First-principles data

When Mn2IrS6 (P-1, #2) is calculated with r2SCAN+rVV10, the largest on-site spin moment (sphere-integrated) is 2.95 μ_B.